| Formula | Symmetry | System | Theory | Diffusion barrier of oxygen vacancies along the easiest route, computed with a machine-learning force field (MLFF) [eV] |
|---|---|---|---|---|
| monoclinic Mg3FeO4 | C2/m | ion: O, by: vacancy, directions: 1 | a learned potential (on structures that it relaxed and DFT didn't) | 2.40 |
| tetragonal TiSn2O4 | P4_2/mbc | ion: O, by: vacancy, directions: 1 | a learned potential (on structures that it relaxed and DFT didn't) | 0.64 |
| TiGeO4 | Cmmm | ion: O, by: vacancy, directions: 1 | a learned potential (on structures that it relaxed and DFT didn't) | 1.50 |
| double perovskite NiMnSc2O6 | - | ion: O, by: vacancy, directions: 1 | a learned potential (on structures that it relaxed and DFT didn't) | 0.98 |
| MgZnSn2O6 | R3 | ion: O, by: vacancy, directions: 1 | a learned potential (on structures that it relaxed and DFT didn't) | 1.15 |
| monoclinic HoTiO3Cl | C2/m | ion: O, by: vacancy, directions: 1 | a learned potential (on structures that it relaxed and DFT didn't) | 0.41 |